DFT results

r2SCAN-D4//ωB97X-D3(BJ) gives the gas-phase dissociative ionization e⁻ + Cu(OtBu) → Cu + OtBu⁺ (rearranged) + 2 e⁻ (remark: not checked against measurements) a thermochemical onset at 0 K of 8.58 eV.
r2SCAN-D4//ωB97X-D3(BJ) predicts that the gas-phase dissociative electron attachment e⁻ + GeHF2Cl → GeHFCl + F⁻ (remark: not checked against measurements) has a thermochemical onset at 0 K of 2.00 eV.
RPBE gives SiH₃Cl/Cu(111), clean surface (adsorbed without dissociation, 1.14/nm²) (remark: the same calculation in r2SCAN+rVV10 missed its lab check; at best metastable, as a reacted form is lower in r2SCAN+rVV10) an adsorption energy (negative if bound) of 0.28 eV.
DFT (r2SCAN) gives a Si dangling bond (backed by three Si, a centre of the Pb family) near the interface of SiO₂ on a Si(111) substrate (0.8 Å on the Si side of interface 2, E_F − E_VBM(Si) = 0, against free H₂ molecules) (remark: one site in one model; not checked against measurements) an E_form(q = +1) with respect to the H-passivated site of 1.31 eV, an E_form(q = 0) with respect to the H-passivated site of 1.15 eV and an E_form(q = -1) with respect to the H-passivated site of 1.85 eV.
rev-vdW-DF2 on r2SCAN+rVV10 geometries gives the reaction Si-O + H2O → Si-OH + H-O of one molecule with one Si-O bond in amorphous Si₄₀O₄₀N₁₈C₁₀H₁₄ cell representing SiOCN with 11 at.% H (one bond chosen as representative, 1.62 Å long, coordination 3 O + 1 N at the attacked Si and 2 Si at the leaving O, angle at that O 120°) (remark: barely checked against measurements; the glass is a bond-switching model; probably about 0.2 eV too low, to judge by coupled cluster on molecules; the attacked bond doesn't fully break) an energy of the activated complex relative to the free gas and the bare glass of 1.61 eV and an activation energy E_a from the lowest-energy pre-reaction state at the bond of 2.18 eV.
vdW-DF2 gives the CF₃/cubic TaN(100) adsorption system (bare surface, distorted) (coverage 0.65 per nm², reacted: split into CF2 (on Ta) and F (on Ta), 1 C-F bond opened) (remark: the same calculation in r2SCAN+rVV10 missed its lab check; the thin slab distorts; the surface is metastable, as it has a lower form; other products may be lower) an energy of reactive adsorption from the gas phase, negative for exothermic adsorption of -4.45 eV.
LAK on r2SCAN geometries predicts that an O atom (bonded to 2 In and 1 Zn; 3.21 Å from the defect) at an O vacancy (charge +2; the missing O was bonded to 3 In; nearest metals In at 2.6 Å, In at 2.6 Å, In at 2.7 Å, In at 3.1 Å and In at 3.5 Å) in amorphous In-Ga-Zn oxide (In:Ga:Zn = 3:1:1) (remark: such values missed their lab check; a learned potential made the glass) has a C_Q(¹⁷O) of 3.82 MHz.
TASK predicts that Mg₂Cu (space group No. 70) (a < b < c axis setting) (remark: not checked against measurements) has a (ρ₀λ)_a, constant mean free path of 13.5 ×10⁻¹⁶ Ω m², a b-axis ρ₀λ figure of merit in the constant-mean-free-path approximation of 15.9 ×10⁻¹⁶ Ω m², a resistivity–mean free path product for transport along c, constant-λ approximation of 20.4 ×10⁻¹⁶ Ω m² and a ρλ averaged over directions at constant λ of 16.1 ×10⁻¹⁶ Ω m².